Relaxed structures from a DFT study of interstitial H in amorphous In-W-Zn oxide (In:W:Zn = 3:1:2)

They can include metastable forms and reference structures, such as a clean host or a free molecule. Learned potentials proposed many of the starting structures, and made any amorphous part.

A periodic cell (HIn30O95W10Zn20, charge +1), relaxed in HSE06:
156
Lattice="12.5605 0 0 0 12.5605 0 0 0 12.5605" pbc="T T T"
Zn 4.746 4.949 0.061
In 4.418 11.086 0.235
O 11.448 7.254 0.282
O 4.707 0.949 0.54
In 1.577 4.769 0.459
Zn 2.693 8.121 0.672
O 0.96 9.277 0.726
O 6.443 11.691 0.723
In 10.845 4.739 0.846
O 12.058 0.277 0.95
In 8.067 3.001 1.042
O 6.562 4.519 0.961
O 9.722 11.684 1.181
O 2.141 6.527 1.433
O 7.59 7.373 1.433
Zn 5.75 7.949 1.437
W 11.855 8.577 1.42
O 4.152 9.231 1.43
O 3.55 4.241 1.457
In 3.204 2.129 1.568
In 1.253 11.455 1.711
O 7.529 1.126 1.795
O 10.166 2.905 1.841
O 10.174 8.935 2.043
O 0.313 4.147 2.07
W 5.951 0.294 2.159
O 9.883 5.669 2.413
O 2.112 0.587 2.491
Zn 11.141 1.31 2.463
O 4.668 11.524 2.501
O 12.156 10.431 2.55
O 5.171 6.575 2.746
O 12.428 7.563 2.699
O 5.016 1.777 2.846
In 6.458 4.954 3.038
In 3.27 5.851 3.018
In 8.897 7.515 3.038
O 7.788 3.343 3.228
In 10.071 10.813 3.208
O 2.266 10.433 3.275
O 5.89 9.205 3.446
W 4.002 9.779 3.525
O 12.489 2.086 3.736
O 2.445 2.932 3.653
In 9.766 4.053 3.681
O 10.039 0.309 3.751
W 0.686 3.752 3.799
O 6.785 12.36 3.801
O 3.495 8.17 4.01
O 1.56 5.429 4.102
O 8.673 9.487 4.148
In 8.229 1.368 4.337
O 7.504 6.321 4.316
O 4.765 4.624 4.418
Zn 5.794 7.494 4.446
Zn 7.019 10.461 4.432
In 1.779 0.921 4.505
O 11.697 4.566 4.464
In 4.407 2.636 4.634
In 12.258 6.637 4.599
In 0.506 10.252 4.63
O 10.195 7.138 4.818
O 4.365 10.648 5.034
O 11.004 10.509 5.13
O 0.691 8.327 5.157
O 0.371 12.249 5.173
O 9.512 2.776 5.257
O 6.33 2.326 5.567
O 3.545 1.101 5.675
Zn 11.017 12.487 5.736
O 1.158 3.363 5.83
Zn 8.642 6.219 5.888
In 9.913 8.931 5.985
O 8.636 0.119 6.06
Zn 4.833 5.351 6.242
Zn 4.67 12.104 6.242
O 5.295 7.258 6.333
O 6.905 10.489 6.423
O 2.058 10.417 6.495
O 0.246 5.88 6.654
O 2.89 5.348 6.805
O 8.388 7.795 6.999
Zn 0.788 7.956 6.982
In 10.132 3.025 7.202
O 9.502 5.103 7.234
O 6.263 0.339 7.283
W 1.413 4.463 7.26
W 6.396 2.222 7.395
O 5.803 4.154 7.422
O 11.365 8.11 7.356
O 9.586 10.59 7.37
W 8.155 11.589 7.412
O 10.96 1.007 7.515
In 6.609 8.591 7.526
Zn 3.8 7.673 7.591
Zn 11.155 6.198 7.709
O 1.514 0.407 7.821
O 12.088 3.541 7.847
O 8.009 2.534 7.938
W 1.866 11.212 8.02
O 3.826 11.868 8.06
O 2.389 3.132 8.246
Zn 0.111 1.671 8.268
O 2.083 7.997 8.275
Zn 3.342 1.326 8.369
O 4.848 9.132 8.469
O 0.238 10.677 8.484
O 5.184 2.153 8.768
O 8.411 0.009 8.902
Zn 11.582 9.227 8.878
O 7.37 10.247 8.892
Zn 8.833 5.561 9.014
O 0.982 5.138 9.057
O 4.271 6.453 9.241
In 5.382 11.043 9.25
Zn 10.049 0.909 9.326
In 5.476 4.816 9.404
O 10.041 2.858 9.633
O 10.676 5.853 9.612
O 6.922 7.917 9.747
O 9.838 9.402 9.657
O 2.402 10.647 9.821
In 11.813 4.012 10.005
In 1.844 6.827 9.981
O 7.43 4.966 10.125
O 0.484 2.205 10.161
H 3.291 10.397 10.224
O 0.007 8.235 10.31
O 3.171 1.308 10.375
In 2.438 3.349 10.408
W 8.281 9.024 10.363
In 4.792 8.036 10.545
O 6.013 12.492 10.536
Zn 8.495 3.324 10.691
O 4.715 3.715 11.002
Zn 10.993 7.206 10.965
O 4.668 10.098 11.003
In 5.196 1.695 11.128
O 9.87 0.002 11.205
O 2.499 5.238 11.241
In 1.059 9.821 11.236
O 0.012 11.756 11.248
O 8.936 7.556 11.303
O 2.699 8.242 11.281
In 1.424 0.748 11.488
O 7.91 10.221 11.592
O 7.489 1.98 11.717
In 7.718 12.384 11.682
O 12.237 4.68 11.947
O 5.517 6.788 12.137
O 9.045 4.477 12.301
In 7.609 6.106 12.328
O 11.19 9.977 12.393
O 1.933 2.548 12.508
O 2.373 11.583 12.512
W 10.957 11.748 12.452

A periodic cell (HIn30O95W10Zn20, charge -1), relaxed in r2SCAN:
156
Lattice="12.5605 0 0 0 12.5605 0 0 0 12.5605" pbc="T T T"
Zn 4.597 4.877 0.021
In 4.69 10.838 0.048
O 11.352 7.328 0.163
In 1.535 4.77 0.503
O 4.831 1.12 0.592
Zn 2.711 8.087 0.642
O 6.539 11.78 0.643
O 0.98 9.277 0.669
In 10.821 4.709 0.836
O 6.446 4.32 0.863
O 12.15 0.32 1.004
In 8.043 2.897 1.006
Zn 5.737 7.804 1.343
W 11.836 8.599 1.344
O 9.803 11.758 1.317
O 4.227 9.146 1.405
O 3.491 4.259 1.509
O 2.097 6.555 1.47
In 3.224 2.152 1.598
O 7.484 6.921 1.632
In 1.361 11.383 1.59
O 10.161 2.874 1.86
O 7.594 1.129 1.983
O 10.144 8.947 2.024
W 5.934 0.279 2.091
O 0.272 4.148 2.111
O 2.147 0.55 2.43
O 9.959 5.683 2.422
O 4.725 11.464 2.417
Zn 11.145 1.292 2.474
O 12.198 10.434 2.541
O 12.394 7.582 2.659
O 5.111 6.598 2.757
O 4.964 1.702 2.925
In 6.527 5.079 2.88
In 3.235 5.856 3.069
In 8.932 7.497 3.053
O 7.774 3.437 3.175
O 2.312 10.412 3.225
In 10.118 10.823 3.238
O 5.944 9.164 3.436
W 4.058 9.749 3.482
O 2.418 2.93 3.684
In 9.736 4.063 3.694
O 10.08 0.337 3.846
O 12.465 2.062 3.771
O 6.752 12.327 3.824
W 0.631 3.74 3.862
O 3.489 8.166 4.031
O 1.512 5.461 4.144
O 8.679 9.514 4.148
In 8.186 1.357 4.294
O 4.75 4.667 4.387
O 7.524 6.324 4.35
Zn 5.838 7.476 4.448
Zn 7.015 10.479 4.43
In 1.848 0.897 4.454
O 11.658 4.576 4.522
In 4.434 2.685 4.65
In 12.31 6.689 4.639
In 0.566 10.262 4.612
O 10.239 7.146 4.828
O 4.437 10.676 4.961
O 11.034 10.56 5.177
O 0.443 12.252 5.181
O 9.421 2.806 5.288
O 0.62 8.391 5.347
O 6.385 2.3 5.524
Zn 11.078 0.026 5.677
O 3.569 1.144 5.705
O 1.098 3.402 5.862
Zn 8.655 6.173 5.886
In 9.908 8.963 5.956
O 8.589 0.1 6.145
Zn 4.776 5.363 6.201
Zn 4.694 12.106 6.188
O 5.263 7.254 6.303
O 2.243 10.448 6.428
O 6.828 10.504 6.457
O 2.832 5.416 6.761
O 0.127 5.93 6.77
O 8.352 7.838 6.814
O 6.277 0.364 7.302
In 10.076 3.081 7.254
O 5.759 4.129 7.316
W 1.342 4.55 7.277
Zn 0.55 8.283 7.268
O 10.981 1.078 7.365
W 6.399 2.238 7.367
O 9.411 5.193 7.353
Zn 3.723 7.587 7.493
In 6.598 8.546 7.518
O 9.448 10.552 7.461
W 8.007 11.621 7.476
O 11.195 8.31 7.568
Zn 11.015 6.369 7.803
O 1.452 0.39 7.916
O 12.05 3.597 7.882
O 3.888 11.981 7.947
O 7.997 2.559 7.961
W 1.895 11.184 7.986
Zn 0.091 1.721 8.248
O 2.393 3.162 8.201
O 2.07 7.903 8.234
Zn 3.307 1.352 8.3
O 0.312 10.418 8.308
O 4.801 8.952 8.507
Zn 10.977 10.023 8.731
O 5.22 2.198 8.805
O 8.324 0.002 9.046
Zn 8.575 6.033 9.047
O 7.241 10.183 8.981
O 1.016 5.102 9.151
O 4.251 6.296 9.17
Zn 10.246 0.638 9.259
H 10.894 11.614 9.342
In 5.459 4.653 9.357
O 7.201 7.589 9.393
In 4.983 10.828 9.363
O 10.066 2.703 9.578
O 2.645 10.664 9.625
O 10.531 5.949 9.711
O 9.789 8.851 9.88
In 11.707 4.047 10.01
In 1.885 6.867 10.027
O 7.396 4.873 10.141
O 0.449 2.259 10.157
O 3.114 1.349 10.313
In 2.368 3.436 10.356
O 0.284 8.249 10.38
Zn 8.51 3.261 10.546
In 4.897 7.799 10.478
W 8.102 9.056 10.454
Zn 11.165 7.464 10.748
O 5.633 12.26 10.704
O 4.602 3.681 10.988
In 5.1 1.663 11.105
In 1.348 9.895 11.133
O 5.653 9.604 11.166
O 2.534 5.303 11.333
O 2.943 8.314 11.281
In 7.684 12.45 11.305
O 9.959 0.236 11.388
O 0.152 11.734 11.362
In 1.425 0.8 11.454
O 8.33 10.525 11.452
O 7.382 1.952 11.566
O 8.176 7.809 11.73
O 12.231 4.657 11.954
O 5.457 6.628 12.164
O 9.037 4.351 12.269
In 7.496 5.87 12.291
O 11.152 10.03 12.392
O 2.642 11.43 12.422
O 1.955 2.561 12.512
W 10.979 11.816 12.529

A periodic cell (HIn30O95W10Zn20, charge -1), relaxed in HSE06:
156
Lattice="12.5605 0 0 0 12.5605 0 0 0 12.5605" pbc="T T T"
Zn 4.618 4.855 0.012
O 11.361 7.334 0.175
In 4.616 10.805 0.174
In 1.527 4.735 0.488
O 4.815 1.126 0.581
O 6.488 11.797 0.603
Zn 2.664 8.066 0.683
O 0.967 9.269 0.676
In 10.806 4.7 0.835
O 6.455 4.348 0.879
O 12.14 0.318 1
In 8.032 2.91 0.997
W 11.832 8.598 1.349
O 9.813 11.754 1.319
Zn 5.716 7.782 1.388
O 3.497 4.216 1.487
O 2.109 6.491 1.473
O 4.191 9.105 1.466
In 3.206 2.124 1.587
O 7.482 6.941 1.639
In 1.349 11.382 1.605
O 7.569 1.132 1.931
O 10.155 2.879 1.854
O 10.153 8.939 2.029
W 5.938 0.286 2.064
O 0.296 4.117 2.117
O 2.134 0.545 2.433
O 9.944 5.67 2.413
O 4.745 11.453 2.403
Zn 11.144 1.3 2.468
O 12.198 10.432 2.538
O 12.397 7.586 2.652
O 5.093 6.573 2.798
O 4.952 1.679 2.907
In 6.537 5.079 2.893
In 3.243 5.759 3.05
In 8.937 7.495 3.051
O 7.772 3.421 3.164
O 2.315 10.404 3.221
In 10.117 10.832 3.231
O 5.929 9.163 3.466
W 4.051 9.743 3.521
O 2.411 2.924 3.692
In 9.733 4.053 3.677
O 10.069 0.348 3.839
O 12.463 2.066 3.792
O 6.776 12.343 3.786
W 0.628 3.733 3.863
O 1.517 5.444 4.139
O 3.497 8.199 4.113
O 8.685 9.538 4.119
In 8.189 1.362 4.301
O 7.533 6.31 4.335
In 1.858 0.891 4.448
O 4.748 4.633 4.397
Zn 7.017 10.49 4.429
O 11.659 4.582 4.49
Zn 5.845 7.468 4.475
In 4.439 2.656 4.629
In 12.32 6.688 4.623
In 0.56 10.258 4.594
O 10.252 7.158 4.805
O 4.429 10.711 4.959
O 11.038 10.569 5.154
O 0.465 12.239 5.159
O 9.399 2.834 5.287
O 0.608 8.396 5.325
O 6.369 2.317 5.539
Zn 11.106 0.045 5.655
O 3.564 1.138 5.686
O 1.073 3.418 5.864
Zn 8.662 6.205 5.887
In 9.921 8.975 5.923
O 8.572 0.107 6.141
Zn 4.779 5.354 6.207
Zn 4.695 12.116 6.219
O 5.278 7.244 6.335
O 2.246 10.435 6.458
O 6.812 10.529 6.48
O 0.137 5.935 6.747
O 8.314 7.907 6.697
O 2.834 5.371 6.789
In 10.068 3.096 7.249
Zn 0.57 8.276 7.245
O 6.285 0.388 7.303
O 10.991 1.117 7.334
O 5.791 4.158 7.345
W 1.326 4.556 7.276
W 6.392 2.254 7.373
O 9.412 5.211 7.352
O 9.442 10.567 7.433
Zn 3.76 7.604 7.542
O 11.199 8.315 7.533
In 6.614 8.559 7.537
W 8.01 11.631 7.463
Zn 11.029 6.373 7.797
O 1.447 0.371 7.916
O 12.029 3.624 7.879
O 7.982 2.568 7.972
W 1.904 11.179 7.998
O 3.877 11.967 7.97
Zn 0.115 1.753 8.218
O 2.329 3.138 8.204
O 2.076 7.87 8.234
Zn 3.297 1.343 8.316
O 0.331 10.418 8.317
O 4.843 8.961 8.558
Zn 10.994 10.048 8.681
O 5.176 2.212 8.755
O 7.287 10.148 9.002
O 8.34 12.555 9.02
O 1.001 5.114 9.131
Zn 8.607 5.992 9.073
Zn 10.251 0.658 9.225
O 4.287 6.327 9.22
O 7.323 7.592 9.343
H 10.939 11.659 9.305
In 5.48 4.686 9.369
In 4.949 10.843 9.42
O 10.069 2.716 9.578
O 2.631 10.656 9.642
O 10.563 5.942 9.709
O 9.882 8.884 9.901
In 11.71 4.043 10.008
In 1.877 6.854 10.027
O 0.444 2.264 10.154
O 7.398 4.878 10.166
O 3.104 1.345 10.332
In 2.366 3.415 10.343
O 0.306 8.24 10.39
W 8.188 9.044 10.409
In 4.848 7.841 10.539
Zn 8.511 3.257 10.564
O 5.728 12.361 10.553
Zn 11.196 7.449 10.759
O 4.619 3.673 10.965
In 5.103 1.661 11.103
In 1.345 9.883 11.148
O 5.474 9.693 11.204
O 2.505 5.262 11.311
O 2.901 8.272 11.315
In 7.686 12.439 11.286
O 9.955 0.189 11.391
In 1.396 0.807 11.445
O 8.29 10.495 11.438
O 0.152 11.731 11.378
O 7.411 1.946 11.589
O 8.192 7.803 11.688
O 12.213 4.636 11.965
O 5.46 6.641 12.173
O 9.024 4.37 12.287
In 7.499 5.896 12.309
O 11.157 10.031 12.411
O 1.936 2.54 12.514
O 2.614 11.419 12.453
W 10.982 11.808 12.535

A periodic cell (HIn30O95W10Zn20, charge -1), relaxed in r2SCAN:
156
Lattice="12.5605 0 0 0 12.5605 0 0 0 12.5605" pbc="T T T"
Zn 4.782 4.954 0.032
In 4.336 11.063 0.242
O 11.435 7.192 0.279
O 4.661 0.793 0.483
In 1.624 4.748 0.462
Zn 2.693 8.091 0.685
O 0.954 9.235 0.717
In 10.908 4.833 0.844
O 12.076 0.234 0.942
In 8.139 2.975 0.905
O 6.618 4.504 0.891
O 6.332 11.393 0.957
O 7.418 1.005 1.35
O 9.723 11.657 1.252
O 3.608 4.223 1.447
O 7.598 7.451 1.409
Zn 5.739 7.978 1.412
W 11.861 8.535 1.422
In 3.253 2.102 1.523
O 2.15 6.51 1.464
O 4.094 9.242 1.497
In 1.219 11.407 1.704
O 10.21 2.907 1.768
O 0.328 4.117 2.055
O 10.176 8.888 2.07
W 5.907 0.2 2.235
O 2.139 0.541 2.417
Zn 11.163 1.309 2.392
O 9.9 5.67 2.453
O 12.154 10.373 2.562
O 4.55 11.604 2.642
O 5.214 6.574 2.719
O 12.439 7.498 2.698
O 5.1 1.804 2.8
In 6.481 4.888 2.984
In 3.31 5.824 3.04
In 8.881 7.486 3.045
O 7.808 3.198 3.147
In 10.068 10.776 3.208
O 2.237 10.382 3.291
O 5.875 9.204 3.438
O 2.49 2.88 3.611
W 3.968 9.707 3.565
O 10.097 0.323 3.73
O 12.521 2.009 3.708
In 9.764 3.998 3.663
W 0.714 3.69 3.786
O 6.887 12.34 3.754
O 1.572 5.382 4.104
O 3.476 8.085 4.067
O 8.672 9.428 4.201
O 7.496 6.286 4.319
In 8.262 1.382 4.413
O 4.785 4.632 4.412
Zn 5.805 7.459 4.439
In 1.878 0.852 4.454
O 11.71 4.485 4.465
Zn 7.023 10.397 4.472
In 4.457 2.63 4.638
In 12.253 6.554 4.594
In 0.546 10.192 4.68
O 10.19 7.096 4.851
O 11.031 10.483 5.119
O 4.346 10.579 5.073
O 0.669 8.249 5.168
O 0.459 12.205 5.161
O 9.515 2.794 5.327
Zn 11.099 12.516 5.485
O 3.645 1.017 5.603
O 6.394 2.276 5.559
O 1.212 3.307 5.812
Zn 8.637 6.137 5.861
In 9.963 8.866 5.995
O 8.644 12.517 5.952
Zn 4.846 5.376 6.242
O 5.3 7.289 6.341
Zn 4.728 12.011 6.291
O 6.82 10.451 6.416
O 2.078 10.291 6.527
O 0.25 5.838 6.662
O 2.905 5.353 6.764
Zn 0.774 7.934 7.001
W 1.451 4.424 7.243
O 9.529 5.131 7.223
O 8.39 7.6 7.241
O 6.389 0.323 7.33
O 11.041 0.98 7.253
In 10.092 3.089 7.295
O 9.476 10.418 7.319
W 6.392 2.217 7.414
O 5.79 4.136 7.395
O 11.369 8.093 7.414
W 8.145 11.565 7.421
Zn 3.789 7.734 7.578
In 6.604 8.616 7.571
Zn 11.186 6.161 7.725
H 10.442 0.446 7.809
O 1.508 0.469 7.8
O 12.12 3.492 7.835
O 7.992 2.548 8.034
W 1.7 11.211 7.992
O 3.859 11.941 8.013
O 2.449 3.126 8.235
O 12.544 10.795 8.236
Zn 3.318 1.278 8.347
Zn 0.088 1.651 8.316
O 2.069 7.968 8.278
O 4.832 9.149 8.511
O 8.826 0.094 8.683
O 5.154 2.099 8.751
Zn 8.711 6.186 8.786
Zn 11.576 9.265 8.916
O 7.342 10.407 8.951
O 1.031 5.11 9.069
O 4.241 6.489 9.233
In 5.51 4.876 9.396
In 5.202 11.07 9.382
O 10.059 2.952 9.577
O 10.643 5.905 9.603
O 2.314 10.695 9.616
O 9.865 9.628 9.703
O 6.963 8.018 9.757
In 11.844 4.068 9.993
O 7.473 5.295 10.033
In 1.913 6.811 9.988
Zn 9.108 1.339 10.073
O 0.487 2.215 10.165
O 0.034 8.298 10.314
O 3.177 1.272 10.377
In 2.486 3.348 10.401
W 8.309 9.161 10.392
Zn 8.609 3.829 10.561
In 4.819 8.068 10.552
O 6.194 12.507 10.594
Zn 11.033 7.241 10.943
O 4.771 3.695 10.984
In 5.218 1.661 11.082
O 9.02 7.662 11.25
In 1.217 9.858 11.197
O 4.983 10.037 11.175
O 12.494 11.732 11.212
O 2.599 5.25 11.264
O 2.739 8.271 11.304
O 9.737 12.492 11.335
O 7.803 2.102 11.429
In 1.384 0.741 11.466
O 7.957 10.223 11.74
O 12.312 4.708 11.928
In 7.641 12.316 12.117
O 5.503 6.814 12.165
O 9.115 4.636 12.287
In 7.628 6.215 12.28
O 11.139 9.911 12.421
O 2.29 11.5 12.44
W 10.944 11.687 12.447
O 1.944 2.547 12.494

A periodic cell (HIn30O95W10Zn20, charge -1), relaxed in HSE06:
156
Lattice="12.5605 0 0 0 12.5605 0 0 0 12.5605" pbc="T T T"
Zn 4.822 4.908 0.051
O 11.439 7.206 0.282
In 4.339 11.041 0.251
In 1.62 4.733 0.447
O 4.634 0.8 0.481
Zn 2.687 8.079 0.686
O 0.948 9.223 0.704
In 10.892 4.823 0.844
O 12.091 0.235 0.943
In 8.151 2.97 0.916
O 6.638 4.497 0.924
O 6.331 11.431 0.908
O 7.394 1.02 1.331
O 9.768 11.666 1.29
O 3.599 4.191 1.435
O 2.175 6.476 1.445
O 7.604 7.441 1.43
Zn 5.739 7.945 1.427
W 11.868 8.533 1.423
In 3.236 2.087 1.527
O 4.105 9.222 1.494
In 1.231 11.408 1.699
O 10.215 2.908 1.777
O 0.372 4.075 2.057
O 10.199 8.883 2.09
W 5.911 0.201 2.213
O 2.139 0.536 2.422
Zn 11.176 1.305 2.401
O 9.91 5.663 2.457
O 12.171 10.367 2.546
O 4.574 11.587 2.607
O 5.204 6.547 2.736
O 12.452 7.496 2.683
O 5.086 1.778 2.799
In 6.504 4.886 3.011
In 3.318 5.77 3.014
In 8.896 7.487 3.049
O 7.82 3.184 3.16
In 10.095 10.773 3.228
O 2.25 10.364 3.255
O 5.875 9.206 3.457
O 2.497 2.865 3.637
W 3.978 9.703 3.555
O 12.532 2.014 3.736
In 9.774 3.993 3.657
O 6.899 12.354 3.711
O 10.114 0.319 3.758
W 0.723 3.683 3.787
O 1.59 5.364 4.091
O 3.486 8.105 4.071
O 8.694 9.445 4.202
O 7.508 6.295 4.314
In 1.914 0.846 4.449
In 8.284 1.385 4.42
O 11.724 4.496 4.428
O 4.803 4.606 4.423
Zn 5.798 7.452 4.446
Zn 7.04 10.405 4.476
In 4.479 2.61 4.63
In 12.262 6.555 4.578
In 0.573 10.176 4.652
O 10.205 7.114 4.849
O 4.311 10.596 5.046
O 0.67 8.245 5.15
O 11.068 10.481 5.116
O 0.508 12.183 5.118
O 9.506 2.82 5.333
Zn 11.168 12.524 5.474
O 3.657 1.021 5.612
O 6.384 2.27 5.599
O 1.188 3.335 5.816
Zn 8.645 6.171 5.866
In 9.989 8.879 5.987
O 8.566 12.535 5.959
Zn 4.843 5.363 6.255
Zn 4.732 11.987 6.307
O 5.312 7.279 6.352
O 6.771 10.484 6.414
O 0.236 5.844 6.639
O 2.058 10.278 6.554
O 2.891 5.326 6.784
Zn 0.781 7.937 6.985
O 11.039 0.996 7.225
W 1.42 4.439 7.241
O 9.534 5.148 7.224
O 8.378 7.614 7.242
In 10.084 3.113 7.292
O 9.418 10.42 7.272
O 6.387 0.336 7.392
W 6.379 2.221 7.438
O 5.79 4.142 7.432
O 11.38 8.115 7.408
W 8.125 11.587 7.433
Zn 3.811 7.738 7.596
In 6.614 8.646 7.56
Zn 11.187 6.186 7.732
O 1.494 0.465 7.786
H 10.429 0.463 7.765
O 12.104 3.506 7.834
W 1.698 11.215 7.998
O 3.841 11.923 8.023
O 7.967 2.559 8.055
O 2.379 3.132 8.245
O 12.545 10.826 8.241
Zn 3.29 1.281 8.308
Zn 0.085 1.669 8.313
O 2.077 7.933 8.264
O 4.853 9.142 8.522
O 8.868 0.095 8.668
O 5.103 2.107 8.729
Zn 8.7 6.176 8.78
Zn 11.585 9.287 8.913
O 7.319 10.45 8.936
O 0.98 5.149 9.046
O 4.259 6.486 9.264
In 5.508 4.869 9.423
In 5.203 11.065 9.38
O 10.062 2.983 9.559
O 10.632 5.935 9.613
O 2.289 10.683 9.613
O 9.836 9.599 9.659
O 6.978 8.06 9.761
In 11.829 4.096 9.991
O 7.468 5.292 10.038
In 1.938 6.801 9.971
Zn 9.227 1.325 10.074
O 0.444 2.22 10.179
O 0.034 8.326 10.311
O 3.102 1.264 10.35
In 2.424 3.325 10.389
W 8.313 9.171 10.411
Zn 8.592 3.81 10.575
In 4.83 8.067 10.566
O 6.142 12.545 10.58
Zn 11.035 7.273 10.944
O 4.767 3.674 10.988
In 5.083 1.63 11.073
O 2.545 5.209 11.228
In 1.231 9.847 11.203
O 4.962 10.041 11.166
O 12.504 11.716 11.249
O 9.001 7.714 11.307
O 2.741 8.249 11.298
O 9.769 12.462 11.35
In 1.341 0.738 11.483
O 7.933 2.057 11.458
O 7.962 10.3 11.695
O 12.292 4.685 11.944
In 7.613 12.39 12.062
O 5.519 6.799 12.165
O 9.104 4.643 12.297
In 7.634 6.213 12.309
O 11.125 9.908 12.434
O 2.302 11.49 12.448
O 1.939 2.521 12.492
W 10.948 11.674 12.477

A periodic cell (HIn30O95W10Zn20, charge -1), relaxed in r2SCAN:
156
Lattice="12.5605 0 0 0 12.5605 0 0 0 12.5605" pbc="T T T"
Zn 4.688 4.806 0.038
O 11.355 7.376 0.187
In 5.189 10.466 0.158
In 1.54 4.894 0.475
O 5.068 1.294 0.568
Zn 2.724 8.118 0.592
O 1.013 9.224 0.592
O 6.698 11.818 0.613
O 2.406 0.304 0.741
In 10.819 4.738 0.833
O 6.508 4.352 0.894
O 12.064 0.485 0.984
In 8.049 2.91 0.985
O 9.811 11.774 1.187
Zn 5.745 7.663 1.337
W 11.894 8.668 1.319
In 3.293 2.185 1.427
O 4.302 8.99 1.42
O 3.583 4.285 1.538
O 2.155 6.589 1.484
O 7.527 6.966 1.603
O 10.117 2.929 1.842
O 7.57 1.187 1.993
O 0.253 4.038 2.023
O 10.184 9.01 2.032
W 5.953 0.303 2.061
O 4.794 11.383 2.231
In 1.21 12.018 2.186
O 9.999 5.716 2.442
Zn 10.977 1.318 2.488
O 12.207 10.529 2.55
O 12.438 7.603 2.595
O 4.782 1.532 2.939
In 6.518 5.057 2.939
O 5.14 6.597 2.854
In 8.951 7.543 3.034
O 2.326 10.348 3.038
In 3.254 5.843 3.087
O 7.763 3.436 3.214
In 10.102 10.862 3.221
O 2.356 2.758 3.478
O 5.943 9.23 3.523
W 4.053 9.772 3.471
O 9.904 0.314 3.715
In 9.717 4.078 3.704
O 12.382 1.983 3.82
W 0.642 3.626 3.752
O 6.716 12.336 3.794
O 1.492 5.357 4.052
O 3.516 8.216 4.102
O 8.698 9.546 4.177
In 8.164 1.349 4.344
O 11.667 4.511 4.449
O 4.698 4.625 4.419
O 7.515 6.36 4.351
In 12.233 6.58 4.473
Zn 5.862 7.535 4.507
Zn 7.044 10.522 4.47
In 1.725 0.758 4.645
In 4.321 2.645 4.617
In 0.607 10.2 4.594
O 10.214 7.157 4.806
O 4.305 10.827 4.899
O 0.669 8.253 5.08
O 11.093 10.533 5.159
O 9.411 2.805 5.299
O 6.309 2.26 5.491
O 3.486 1.214 5.816
O 1.187 3.334 5.794
O 0.581 12.027 5.848
Zn 8.636 6.221 5.886
In 9.927 8.963 5.98
O 8.494 0.128 6.2
Zn 4.774 5.405 6.219
Zn 4.637 12.131 6.244
O 5.29 7.32 6.386
Zn 11.158 12.07 6.396
O 2.062 10.158 6.496
O 6.861 10.491 6.5
O 0.156 5.883 6.644
O 2.822 5.418 6.699
O 8.368 7.876 6.853
Zn 0.768 7.978 6.927
In 10.035 3.103 7.239
W 1.364 4.508 7.202
O 6.177 0.343 7.326
W 6.344 2.202 7.334
O 5.734 4.108 7.292
O 9.387 5.199 7.323
O 11.372 8.162 7.366
O 9.604 10.694 7.424
W 8.049 11.576 7.53
O 10.896 0.998 7.621
Zn 3.797 7.703 7.596
In 6.615 8.601 7.63
Zn 11.051 6.268 7.713
W 1.524 11.33 7.727
O 12.03 3.593 7.802
O 1.422 0.615 7.926
O 7.955 2.504 7.914
O 3.61 11.974 7.877
O 2.41 3.249 8.238
O 2.072 7.879 8.201
O 12.392 10.869 8.194
Zn 3.239 1.391 8.301
Zn 0.02 1.786 8.352
O 4.811 9.115 8.729
O 5.164 2.206 8.798
Zn 11.533 9.303 8.903
Zn 8.565 6.069 9.035
O 7.514 10.102 8.976
O 8.301 0.016 9.091
O 0.95 5.164 9.069
O 4.321 6.323 9.116
In 5.455 4.631 9.333
Zn 10.048 0.934 9.366
O 7.2 7.558 9.425
O 2.134 10.648 9.369
O 10.023 2.906 9.55
O 10.53 5.997 9.64
In 4.302 10.97 9.565
O 9.86 8.914 9.814
In 11.718 4.179 9.984
In 1.822 6.902 9.979
O 7.375 4.888 10.123
O 0.384 2.381 10.216
O 0.129 8.345 10.271
O 3.064 1.338 10.371
In 2.405 3.503 10.366
In 4.979 7.756 10.49
W 8.165 9.041 10.499
Zn 8.455 3.317 10.555
O 5.667 12.164 10.584
Zn 10.988 7.421 10.866
In 5.117 1.595 11.019
O 4.614 3.659 10.985
O 10.118 0.158 11.165
O 2.949 8.312 11.191
In 1.327 9.906 11.159
In 7.689 12.382 11.245
O 2.52 5.403 11.269
O 6.192 9.231 11.367
O 0.271 11.779 11.44
O 7.447 1.901 11.517
O 8.479 10.503 11.498
In 1.289 1.029 11.61
O 8.57 7.612 11.59
O 3.378 10.963 11.743
O 12.213 4.829 11.933
O 5.484 6.555 12.162
O 9.055 4.354 12.252
In 7.556 5.902 12.273
H 3.121 11.787 12.255
O 11.24 10.055 12.359
O 1.958 2.868 12.459
W 11.043 11.836 12.468
